Sr2MgIn [P4/mmm] | DFT (r2SCAN) | 5s orbital population per In atom (occupied states): 1.7 | centre of gravity of the occupied In 5s states with respect to the Fermi energy: -4.96 eV | 5p orbital population per In atom (occupied states): 3.3 | centre of gravity of the occupied In 5p states with respect to the Fermi energy: -0.96 eV